crystal, system, method, remark, result
Ga2O3 (amorphous), "Ga atom (bonded to 5 O; 2.91 Å from the defect) at an O vacancy with one H 2.9 Å away (charge -1; as H on metal; the missing O was bonded to 3 Ga; the metals nearest to the vacant site are Ga at 1.3 Å, Ga at 1.6 Å, Ga at 2.6 Å, Ga at 3.5 Å and Ga at 3.5 Å)", r2SCAN, such values missed their lab check; a learned potential made the glass; metals trap two of the electrons, ⁷¹Ga NMR quadrupolar coupling parameter C_Q 19.8 MHz; quadrupolar asymmetry 0.41
amorphous Ga-Zn mixed oxide with a molar Ga-to-Zn ratio of 5:1, "Ga atom (bonded to 5 O; 2.77 Å from the defect) at an O vacancy holding two H (charge +2; as one H on metal and a hydroxyl; the missing O was bonded to 3 Ga; nearest metals Ga at 1.8 Å, Ga at 1.8 Å, Ga at 2.5 Å, Ga at 3.3 Å and Ga at 3.4 Å)", LAK on r²SCAN geometries, such values missed their lab check; a learned potential made the glass, ⁷¹Ga NMR quadrupolar coupling parameter C_Q 22.6 MHz
amorphous In-Ga mixed oxide with a molar In-to-Ga ratio of 1:5, "Ga atom (bonded to 4 O at 1.80 to 1.88 Å), defect-free, quenched sample 6", r2SCAN, such values missed their lab check; a learned potential made the glass, ⁷¹Ga NMR quadrupolar coupling parameter C_Q -15.6 MHz; quadrupolar asymmetry 0.71